Rh (rhodium metal) (No. 225), shear plane (111), shear direction [112̄], remaining stresses zero; r2SCAN meta-GGA; length of the most stretched Rh–Rh bond at 0% shear strain 2.687 Å; length of the most stretched Rh–Rh bond at 1.4% shear strain 2.704 Å; length of the most stretched Rh–Rh bond at 3.5% shear strain 2.731 Å; length of the most stretched Rh–Rh bond at 7% shear strain 2.778 Å; length of the most stretched Rh–Rh bond at 10.5% shear strain 2.831 Å; length of the most stretched Rh–Rh bond at 12.2% shear strain 2.859 Å